A pair of boron interstitials in copper [Fm-3m, no. 225] (108-atom host supercell, solutes separated by 4.29 Å, no host atom adjacent to both, 6 copper atoms around each boron) was studied in r2SCAN (remark: not checked against measurements; the lone B has another site of nearly the same energy; the interaction reaches far, so further shells and periodic images may matter; may not be converged with the k-mesh), where its binding energy (positive if they attract) equals 0.079 eV.